Simulation summary

Crystal & Case & Method & Remark & Result \\
\hline
α-cristobalite SiO2(101) with 4.9 Si-H per nm² & etch step (*O)3SiH + HF(g) + NH3(g) → (*O)3SiF + H2(g) + NH3(g) (HF replacing H, with NH3 as the proton's relay), in-plane cell area of 1.63 nm² & RPBE//r²SCAN+rVV10 & r2SCAN+rVV10 missed its lab check on barriers; a higher saddle may lie on the way; the saddle covers only a later part of the step & activation energy from the adsorbed state 0.91 eV; E(TS) − E(separated reactants) 0.58 eV \\
otherwise Cl-terminated Si(001)-(2×1) & reaction Si2H6(g) → Si2H5* + H* (dissociative adsorption) at the two atoms of one dimer (bare Si and bare Si), surface supercell of 2.36 nm² & r²SCAN+rVV10 & this method missed its lab check on barriers & activation energy from the adsorbed state 0.26 eV; apparent activation energy (TS relative to the separated reactants) -0.44 eV; energy barrier of the reverse step 2.03 eV \\